Simulation summary

We ran r2SCAN on an aluminum-for-platinum substitution (next to 6 Se) in a sheet of ordered PtS0.5Se1.5 (sublattice concentration 1/12) (remark: doubtful) and found that its WF is 6.22 eV.
We ran HSE06 on Ba2CuGa7 (Cmm2) (remark: doubtful) and found that its electronic DOS in a window of about ±0.4 eV centered on the Fermi energy is 0.295 states/eV per atom.
We ran rev-vdW-DF2 on the (010) surface of GaAl4P2Sb3 (Cm) (8.3 Å film) (remark: doubtful: it includes the strain energy of another functional's geometry) and found that its surface energy per unit area is 0.72 J/m2.
We ran r2SCAN+D3(BJ) on Sb substituting for Zr in Hf2ZrS2Se4 (P-3m1) (1 in 4) and found that its a is 3.739 angstrom, its c-axis lattice parameter is 18.29 angstrom, its average of the 6 shortest interatomic distances from the doping site is 2.717 angstrom and its volume change per atom is 0.838 %.